* In₂PAs [Pm], -0.5% equibiaxial strain in (001): GFN1-xTB (tight binding) volume 27.1 Å³ per atom